Simulation summary

TaNb5As3P3 (#5), Se atom occupying a P lattice site (next to 6 Nb), 1 out of 9 | GGA-PBEsol | ΔE_sub: 0.47 eV
layered Li2MnO3 (C2/m), F substituting for O (site 2 of 2), 1 in 18 | r2SCAN+rVV10 (remark: doubtful: it includes the strain energy of another functional's geometry) | ΔE_sub: -0.63 eV
Ti3C2Ge (#194), Nb atom occupying a Ti lattice site (6-fold site), 1 out of 24 | PET-OMat-S (machine-learned potential) | ΔE_sub: 0.48 eV
lead telluride (#225), Sb atom occupying a Te lattice site, 1 out of 16 | PET-MAD-S 1.6 (machine-learned potential) | ΔE_sub: 0.95 eV
Ga4Se3S (P3m1), As substituting for S, 1 in 4 | PBE+D3(BJ) | ΔE_sub: 1.63 eV
silver copper sulfide (#62), Se atom occupying a S lattice site, 1 out of 8 | GGA-PBEsol | ΔE_sub: 0.23 eV
AuGaAl (#166), Cu atom occupying an Au lattice site, 1 out of 8 | PET-MAD-S 1.6 (machine-learned potential) | ΔE_sub: 0.66 eV
InGaS2 (R3m), Cd substituting for In, 1 in 7 | PET-MAD-S 1.6 (machine-learned potential) (remark: doubtful: it includes the strain energy of another functional's geometry) | ΔE_sub: 0.75 eV